crystal; symmetry; system; functional; theoretical band gap [eV]
MgPb2SSe2(11-20) surface; P3m1, No. 156; 8.2 Å film; HSE06; 2.29
Sr3Co2O4Cl2(101) surface; I4/mmm, No. 139; 3.8 Å film; PBEsol; 0.00